gaseous AlCl2(NEt2), name: dichloro(diethylamido)aluminium | binary-encounter-Bethe (BEB) theory on Hartree-Fock orbitals with an ωB97M-V threshold (remark: not checked against measurements) | total electron-impact ionization cross section at 70 eV: 21.0 Å² | total electron-impact ionization cross section at 100 eV: 20.4 Å² | total electron-impact ionization cross section at 200 eV: 16.0 Å² | total electron-impact ionization cross section at 500 eV: 9.31 Å² | total electron-impact ionization cross section at 1000 eV: 5.61 Å²
gaseous In(O)Me, name: methyloxoindium | binary-encounter-Bethe (BEB) theory on Hartree-Fock orbitals with an ωB97M-V threshold (remark: not checked against measurements) | total electron-impact ionization cross section at 70 eV: 9.22 Å² | total electron-impact ionization cross section at 100 eV: 9.13 Å² | total electron-impact ionization cross section at 200 eV: 7.57 Å² | total electron-impact ionization cross section at 500 eV: 4.67 Å² | total electron-impact ionization cross section at 1000 eV: 2.90 Å²
gaseous pyrazine | binary-encounter-Bethe (BEB) theory on Hartree-Fock orbitals with an ωB97M-V threshold (remark: not checked against measurements) | total electron-impact ionization cross section at 70 eV: 10.8 Å² | total electron-impact ionization cross section at 100 eV: 10.7 Å² | total electron-impact ionization cross section at 200 eV: 8.75 Å² | total electron-impact ionization cross section at 500 eV: 5.24 Å² | total electron-impact ionization cross section at 1000 eV: 3.20 Å²
gaseous AlH2(nPr), name: dihydrido(propyl)aluminium | binary-encounter-Bethe (BEB) theory on Hartree-Fock orbitals with an ωB97M-V threshold (remark: not checked against measurements) | total electron-impact ionization cross section at 70 eV: 12.2 Å² | total electron-impact ionization cross section at 100 eV: 11.6 Å² | total electron-impact ionization cross section at 200 eV: 8.88 Å² | total electron-impact ionization cross section at 500 eV: 5.07 Å² | total electron-impact ionization cross section at 1000 eV: 3.04 Å²
gaseous ZnMe(OiPr), name: isopropoxo(methyl)zinc | binary-encounter-Bethe (BEB) theory on Hartree-Fock orbitals with an ωB97M-V threshold (remark: not checked against measurements) | total electron-impact ionization cross section at 70 eV: 15.0 Å² | total electron-impact ionization cross section at 100 eV: 14.9 Å² | total electron-impact ionization cross section at 200 eV: 12.4 Å² | total electron-impact ionization cross section at 500 eV: 7.66 Å² | total electron-impact ionization cross section at 1000 eV: 4.78 Å²
gaseous SiFBr2, name: dibromofluorosilyl radical | binary-encounter-Bethe (BEB) theory on Hartree-Fock orbitals with an ωB97M-V threshold (remark: not checked against measurements) | total electron-impact ionization cross section at 70 eV: 10.9 Å² | total electron-impact ionization cross section at 100 eV: 10.5 Å² | total electron-impact ionization cross section at 200 eV: 8.12 Å² | total electron-impact ionization cross section at 500 eV: 4.70 Å² | total electron-impact ionization cross section at 1000 eV: 2.83 Å²
gaseous BH2(NHtBu), name: (tert-butylamino)borane | binary-encounter-Bethe (BEB) theory on Hartree-Fock orbitals with an ωB97M-V threshold (remark: not checked against measurements) | total electron-impact ionization cross section at 70 eV: 14.9 Å² | total electron-impact ionization cross section at 100 eV: 14.6 Å² | total electron-impact ionization cross section at 200 eV: 11.6 Å² | total electron-impact ionization cross section at 500 eV: 6.81 Å² | total electron-impact ionization cross section at 1000 eV: 4.13 Å²
gaseous WO2Br, name: bromodioxotungsten | binary-encounter-Bethe (BEB) theory on Hartree-Fock orbitals with an ωB97M-V threshold (remark: not checked against measurements; Hartree-Fock's electronic state may differ from DFT's) | total electron-impact ionization cross section at 70 eV: 9.69 Å² | total electron-impact ionization cross section at 100 eV: 9.66 Å² | total electron-impact ionization cross section at 200 eV: 7.97 Å² | total electron-impact ionization cross section at 500 eV: 4.84 Å² | total electron-impact ionization cross section at 1000 eV: 2.98 Å²